First-principles data

* dissociative electron capture by gaseous SiHClBrI to give SiHClBr⁻ and atomic iodine: ωB97M-V//ωB97X-D3(BJ) (remark: not checked against measurements) 0 K thermochemical threshold energy 0.54 eV
* gas-phase dissociative electron attachment e⁻ + GeHMe → GeMe + H⁻: CCSD(T)//ωB97X-D3(BJ) (remark: not checked against measurements) 0 K thermochemical threshold energy 2.19 eV
* gas-phase electron-impact dissociative ionization Hf(NH2)2 + e⁻ → NH2⁺ + Hf(NH2) + 2e⁻: B2GP-PLYP-D3(BJ)//ωB97X-D3(BJ) (remark: not checked against measurements; the spin-orbit correction may lower a closed shell slightly too much) 0 K thermochemical threshold energy 15.56 eV
* the gas-phase ion-pair formation e⁻ + InMe3(OH2) → InMe3⁻ + H2O⁺ + e⁻: CCSD(T)//ωB97X-D3(BJ) (remark: not checked against measurements) 0 K thermochemical threshold energy 12.66 eV
* the gas-phase dissociative electron attachment e⁻ + P2H4 → PH2PH⁻ + H, parent molecule: diphosphane: CCSD(T)//ωB97X-D3(BJ) (remark: not checked against measurements) 0 K thermochemical threshold energy 1.74 eV
* the gas-phase dissociative electron attachment e⁻ + MnOF → MnO + F⁻: B2GP-PLYP-D3(BJ)//ωB97X-D3(BJ) (remark: not checked against measurements) 0 K thermochemical threshold energy 1.71 eV
* electron-induced heterolytic cleavage CFCl2 → CFCl⁺ + Cl⁻ in the gas phase: PBE0-D3(BJ)//ωB97X-D3(BJ) (remark: not checked against measurements) 0 K thermochemical threshold energy 9.19 eV
* gas-phase electron-impact dissociative ionization e + TeCl(NCO) → Te(NCO)⁺ + Cl + 2e: PBE0-D3(BJ)//ωB97X-D3(BJ) (remark: not checked against measurements) 0 K thermochemical threshold energy 11.24 eV